compound	case	theory	remark	O 1s binding energy (referenced to the vacuum level of the adsorbate-free surface, calibrated to one measured line) [eV]	O 1s core-level shift with respect to the substrate line [eV]	O 1s CLS in the initial-state approximation, relative to the substrate peak [eV]	final-state contribution to the O 1s core-level shift relative to the substrate peak [eV]
amorphous SiO$_{2}$ with a surface OH density of 4.1 nm⁻²	O atom (in a molecule with no bond to the surface; bonded to 2 H; accepting an H bond from O, donating an H bond to O) of intact adsorbed H2O, surface concentration Γ = 0.69 nm⁻²	r²SCAN ΔSCF on r²SCAN+rVV10 geometries	its lab check passed, but had no case like this; one small patch, and a learned potential made the glass; the surface is metastable, as it has a lower form	539.18	0.97	-0.10	1.07